Computed values

## Pd3Au12In in P4/mmm, neutral Pd vacancy (site 2 of 2), 32-atom cell, from the pure elements
LDA results
remark: doubtful: it includes the strain energy of another functional's geometry
ΔE<sub>f</sub>: 1.39 eV

## (100) AuCu<sub>2</sub>S<sub>4</sub>Si surface in I-42m, slab thickness = 8.0 Å
r2SCAN+SOC results
work function: 6.24 eV